(012) C13Sb2H2Br6 surface (P-1, triclinic) | r2SCAN+rVV10 | surface energy: 0.14 J m⁻²
SrRu2SiBi2 (P4/nmm, tetragonal) | DFT (r2SCAN) (remark: the magnetic order is undecided) | maximum atomic magnetic moment μ_max: 0.09 μ_B | net magnetization: 0.02 T | modulus of the electron spin polarization P(EF): 31 % | magnetic energy difference ΔE = E_other − EFM (lowest-energy other order): 0.0 meV per magnetic atom
(112) Zr2Ir3Pt3 surface (Pmmm, orthorhombic) | DFT (r2SCAN) | surface energy: 2.35 J m⁻²
VSbO4Se (P21, monoclinic) | r2SCAN+U+rVV10 | density: 5.04 g/cc | energy above the convex hull of competing phases: 77 meV per atom